Calculated properties

Formula, Symmetry, Method, Bulk modulus [GPa]
monoclinic Ag2PbAl2Sn3S8, P2_1, r²SCAN+rVV10, 41